Calculated properties

At the HISS level, a (010)-oriented Cd₃Mg₂S₂Se₃ surface (space group Cm) (8.4 Å thick film) shows a computed smallest direct gap of 3.376 eV.

According to DFT-HSE06, the (010) surface of Pb3Zn2S2Te3 (space group Cm) (4.1 Å film) has a computed smallest direct gap of 2.304 eV.

According to DFT-HSE06, a (010)-oriented CdCu₂SiS₃Se surface (space group Cm) (11.6 Å thick film) has a computed smallest direct gap of 2.444 eV.

At the PBEsol+D3(BJ) level, a (001)-oriented SnCaBa surface (space group Pnma) (19.1 Å thick film) shows a computed smallest direct gap of 0.467 eV.

According to DFT (LDA), a (100)-oriented Hg₂MgSe₃ surface (space group Imm2) (6.5 Å thick film) has a computed smallest direct gap of 1.192 eV.

According to LAK, CdInSbSe (space group R3m) has a computed smallest direct gap of 0.327 eV.

At the DFT-HSE06 level, a (010)-oriented BiAuCaSe₃ surface (space group P2₁/m) (6.0 Å thick film) shows a computed smallest direct gap of 2.709 eV.

At the HSE12+SOC level, the (100) surface of Li2TlAsS4 (space group I-42m) (13.2 Å film) shows a computed smallest direct gap of 2.835 eV.

According to DFT-HSE06, a (010)-oriented NbAlO₄ surface (space group C2/c) (10.1 Å thick film) has a computed smallest direct gap of 4.560 eV.

At the DFT-PBEsol level, a (10-10)-oriented CdPb₂Se₃ surface (space group P-3m1) (7.3 Å thick film) shows a computed smallest direct gap of 0.926 eV.

At the DFT-PBEsol level, a (100)-oriented AgYSrSe₃ surface (space group P2₁/m) (8.0 Å thick film) shows a computed smallest direct gap of 1.258 eV.

At the DFT-HSE06 level, a (100)-oriented PdK₂S₂ surface (space group Immm) (10.8 Å thick film) shows a computed smallest direct gap of 1.390 eV.